DFT results

Compound & Symmetry & System & Functional & Remark & Mean outward displacement of first-shell atoms from the defect site [angstrom] & Maximum host-atom displacement [angstrom] \\
\hline
Cs3Li2Br5 & Imm2 & neutral Li vacancy, 30-atom cell & hybrid DFT (HSE06) & - & 0.292 & 0.942 \\
Sc4AsSb3 & Cmmm, #65 & neutral Sc-site vacancy (next to 2 As and 4 Sb), 32 atoms per supercell & DFT (r2SCAN) & - & 0.005 & 0.115 \\
Ru2CoAgAl4 & R-3m, #166 & neutral Al-site vacancy (14-fold site), 32 atoms per supercell & DFT (r2SCAN) & - & -0.014 & 0.075 \\
BaCaMgAu2 & I-4m2, #119 & neutral Ba-site vacancy, 25 atoms per supercell & DFT (r2SCAN) & - & 0.012 & 0.355 \\
HgZn3STe3 & P3m1, #156 & neutral Zn-on-Te antisite defect (next to 4 Zn), 32 atoms per supercell & DFT (r2SCAN) & - & 0.076 & 0.457 \\
Mg6VFeO8 & P4/mmm & neutral Mg vacancy (site 3 of 3), 32-atom cell & DFT (r2SCAN) & - & 0.111 & 0.149 \\
RuPt2CuAl8 & P422 & neutral Pt vacancy (next to 8 Al and 2 Cu), 24-atom cell & DFT (r2SCAN) & - & -0.059 & 0.105 \\
Mg2In9Ga & P4/mmm, #123 & neutral In-site vacancy (site 3 of 4), 24 atoms per supercell & DFT (r2SCAN) & - & -0.068 & 0.167 \\
Hf2Sn2S3Se5 & P3m1 & neutral Se-on-Sn antisite (next to 6 Se), 36-atom cell & r²SCAN+D3(BJ) & - & -0.035 & 0.040 \\
GaAl3P2As2 & P-4m2, #115 & neutral Al-site vacancy (next to 2 As and 2 P), 32 atoms per supercell & DFT-PBEsol & - & -0.132 & 0.236 \\
W2MoN3 & P1 & neutral W vacancy (site 3 of 3), 36-atom cell & DFT (r2SCAN) & - & 0.079 & 0.124 \\
GeSi7 & P2/c, #13 & neutral Si-site vacancy (site 4 of 4), 32 atoms per supercell & DFT (r2SCAN) & - & -0.243 & 0.410 \\
magnesium sulphate & Pmn2_1, #31 & neutral O-site vacancy (site 2 of 3), 24 atoms per supercell & hybrid DFT (HSE06) & - & -0.189 & 0.290 \\
Sr2Cu3NiAs4 & P-4m2, #115 & neutral As-site vacancy (site 2 of 3), 30 atoms per supercell & DFT (r2SCAN) & - & 0.058 & 0.157 \\
SrRh2SiAs & I4mm, #107 & neutral Si-on-Rh antisite defect, 25 atoms per supercell & DFT (r2SCAN) & - & 0.023 & 0.101 \\
MgZn3STe3 & Amm2, #38 & neutral Mg-site vacancy, 32 atoms per supercell & DFT (r2SCAN) & - & -0.306 & 0.342 \\
ScCu4In3O8 & P2/m, #10 & neutral Cu-site vacancy (site 2 of 2), 32 atoms per supercell & DFT (r2SCAN) & - & 0.057 & 0.098 \\
MoRh2 & Cmcm, #63 & neutral Rh-site vacancy (next to 4 Mo and 8 Rh), 36 atoms per supercell & DFT (r2SCAN) & - & -0.032 & 0.067 \\
Li3BaNb4O12 & Im-3, #204 & neutral Nb-site vacancy, 40 atoms per supercell & DFT (r2SCAN) & - & 0.152 & 1.399 \\
Sc5Rh2Au & Fmmm, #69 & neutral Sc-site vacancy (9-fold site), 32 atoms per supercell & DFT (r2SCAN) & - & -0.097 & 0.569 \\
CoNi3Cu4 & P-4m2, #115 & neutral Co-on-Ni antisite defect (next to 8 Cu and 4 Ni), 32 atoms per supercell & DFT (r2SCAN) & - & 0.006 & 0.020 \\
Ti2GaC & R-3m, #166 & neutral Ti-on-Ga antisite defect, 28 atoms per supercell & DFT (r2SCAN) & - & -0.051 & 0.135 \\
ThIrSi3 & I4mm, #107 & neutral Th-site vacancy, 25 atoms per supercell & DFT (r2SCAN) & - & -0.049 & 0.101 \\
Ca3Al3Si2TaO14 & P321, #150 & neutral O-site vacancy (next to 1 Al and 1 Si), 46 atoms per supercell & DFT (r2SCAN) & - & -0.218 & 0.296 \\
Ba2MgP2 & Ibam & neutral Mg vacancy, 30-atom cell & DFT (r2SCAN) & - & 0.190 & 0.519 \\
TiCu3Zn4 & P4/mmm, #123 & neutral Zn-on-Ti antisite defect, 32 atoms per supercell & DFT (r2SCAN) & - & -0.014 & 0.054 \\
Ca2CrPO7 & Cm, #8 & neutral O-site vacancy (site 1 of 5), 33 atoms per supercell & DFT (r2SCAN) & - & 0.337 & 0.397 \\
Hf2Pd9Bi & P4/mmm, #123 & neutral Bi-on-Pd antisite defect (site 1 of 4), 24 atoms per supercell & DFT (r2SCAN) & doubtful: the cell, or its vacuum, may be too small for this result & 0.080 & 0.203 \\
Ca3Pt2Ga9 & C2/m, #12 & neutral Ca-on-Pt antisite defect, 28 atoms per supercell & DFT (r2SCAN) & - & 0.108 & 0.646 \\
YScZn6 & P4/mmm & neutral Y-on-Sc antisite, 32-atom cell & DFT (r2SCAN) & - & 0.094 & 0.094 \\
Ta2WMoC4 & P3m1, #156 & neutral C-site vacancy (next to 3 Mo and 3 Ta), 32 atoms per supercell & DFT (r2SCAN) & - & 0.042 & 0.052 \\
Nb4GaTe6Se2 & Imm2, #44 & neutral Te-on-Se antisite defect, 26 atoms per supercell & DFT (r2SCAN) & - & 0.049 & 0.163 \\